Computed values

PET-OMat-S (machine-learned potential) gives V2MgO6 (C2/m) a lowest zone-centre optic mode frequency (negative when imaginary) of 91.84 cm⁻¹.